Calculated properties

r²SCAN predicts that Cu4Mn3Si (C2, #5) has a ΔE_f of -0.01 eV atom⁻¹.
r²SCAN+U gives GaFeO3 (Cm, #8) a ΔE_f of -1.92 eV atom⁻¹.
r²SCAN+U gives HgCuO2 (P21/c, #14) a ΔE_f of -0.60 eV atom⁻¹.
r²SCAN gives AuPdV (C2/m, #12) a ΔE_f of -0.25 eV atom⁻¹.
r²SCAN+rVV10 gives AgAs3 (I-42d, #122) a ΔE_f of 0.19 eV atom⁻¹.
r²SCAN+rVV10 predicts that NiAs2S4 (P21/m, #11) has a ΔE_f of -0.26 eV atom⁻¹.
r²SCAN+U gives CrNi2CuO6 (I41/amd, #141) a ΔE_f of -1.24 eV atom⁻¹.
r²SCAN+rVV10 gives Nb4LiNaK2O8 (P3m1, #156) a ΔE_f of -2.50 eV atom⁻¹.
r²SCAN predicts that AlInSrO4 (C2/c, #15) has a ΔE_f of -2.75 eV atom⁻¹.
HSEsol gives HgYbO2 (P2/c, #13) a ΔE_f of -2.07 eV atom⁻¹.
r²SCAN gives Al5AuSi4 (P3, #143) a ΔE_f of -0.05 eV atom⁻¹.
r²SCAN gives La2Ba3Sb4 (P21/c, #14) a ΔE_f of -1.38 eV atom⁻¹.